Na2O6TeTi (No. 148), (11-20) face, 10.8 Å film by r2SCAN+D3(BJ)-ATM => theoretical band gap 2.5 eV
GaHfTa (No. 46) by HISS => theoretical band gap 0.0 eV
Ca2Ni3O8 (No. 12), (110) face, 10.0 Å film by DFT-HSE06 => theoretical band gap 2.0 eV
CoAg3Al4 (C222) by TASK => theoretical band gap 0.0 eV
Ba3P4Zn2 (No. 12), (010) face, 6.5 Å film by r2SCAN+D3(BJ)-ATM (remark: doubtful: the gap is so narrow that the bands may be crossed or inverted) => theoretical band gap 0.1 eV
Ca2LaO6Sb (No. 14), (001) face, 16.5 Å film by HISS+SOC (remark: doubtful: the cells may differ in a second way, such as a distortion that only some of them made, so their differences needn't come from the stated change) => theoretical band gap 5.0 eV
Mg3Rh2RuSn3 (No. 189), (10-10) face, 6.5 Å film by DFT-HSE06 => theoretical band gap 0.0 eV
CaMg4Ag2 (P42/mnm), (001) surface, 4.5 Å film by DFT-r2SCAN => theoretical band gap 0.0 eV